- orthorhombic Fe6 Ni1 Pt5 (space group Immm), (001) slab, 11.2-Å-thick slab: r2SCAN work function 4.86 eV
- Y2CBrCl (space group P1): PET-MAD-S 1.6+D3(BJ) (machine-learned potential) bulk modulus 35 GPa
- Magnéli phase Ti6O11 (space group P-1): BEEF-vdW density of states within about 0.4 eV of the Fermi level 0.522 states/eV per atom, spin polarisation near the Fermi level 36.47 %, largest spin moment on one atom 0.459 μB
- tetragonal Mo2 Ni1 Ru1 (space group P4/mmm): r2SCAN lattice constant a 3.788 Å, lattice constant c 3.820 Å
- CoNi2Cu (space group I4/mmm), (100) surface, 5.2 Å film: PBEsol+SOC work function 4.93 eV
- tetragonal C1 Co4 Ga2 Mn2 (space group I4/mmm), (101) slab, 12.6-Å-thick slab: r2SCAN (remark: doubtful) work function 4.34 eV
- tetragonal I6 Pd1 Rb2 (space group I4/m), (101) slab, 6.3-Å-thick slab: LAK (remark: doubtful: it includes the strain energy of another functional's geometry) surface energy 0.10 J/m2
- RhPtCu6 (space group P4/mmm), Ni substituting for Rh, 1 in 4: PBEsol density of states within about 0.4 eV of the Fermi level 0.690 states/eV per atom
- Ru2Rh3Pt4 (space group C2/m): PBEsol bulk modulus 300 GPa
- orthorhombic Mg1 Pd6 Zn5 (space group Cmmm), point defect V_Zn^× (site 3 of 3), 36-atom cell, chemical potentials of the pure elements: SevenNet-l3i5 (machine-learned potential) formation energy 1.43 eV
- trigonal H2 S2 Sr1 (space group P-3m1): r2SCAN+D3(BJ) volume 21.6 Å³/atom
- tetragonal Cd5 S1 Se4 (space group I-4m2): Stillinger-Weber (force field) (remark: without LO-TO splitting) highest zone-center phonon frequency 366 cm-1
- orthorhombic Ge3 Mn2 Pd1 Sc3 (space group Amm2): r2SCAN (remark: not the ground state; doubtful) formation energy -0.81 eV/atom
- Heusler NbCo2Al, point defect W_Nb, site fraction 1/8: r2SCAN+rVV10 density of states within about 0.4 eV of the Fermi level 0.204 states/eV per atom, spin polarisation near the Fermi level 93.30 %, net spin moment of the cell 17 μB, largest spin moment on one atom 1.232 μB
- tetragonal Cd1 S1 Se4 Zn4 (space group I-4m2): PBEsol mean electron effective mass 0.10 m_e
- tetragonal Nb8 V1 (space group I4/mmm), point defect W_Nb (14-fold site), 4.17% W substitution: r2SCAN lattice constant a 9.807 Å, lattice constant c 3.266 Å, mean distance from the doped site to its 14 nearest neighbours 2.986 Å, change in volume per atom -0.390 %